tetragonal ZnCu₂GeTe₄ (No. 121) (uniaxial [001] strain of +3%) was studied in PET-OMat-S (machine-learned potential), where its cell volume per atom equals 28 Å³/atom.
Within PBE, rhombohedral MgSiAs₂ (No. 166) ((0001) plane strained biaxially by +2%) is found to have a cell volume per atom of 20 Å³/atom.